According to DFT-PBEsol, monoclinic ordered Si0.5Ge2.5C2 (space group Cm, no. 8) (remark: doubtful: it includes the strain energy of another functional's geometry) has a formation enthalpy of 0.8 eV atom⁻¹.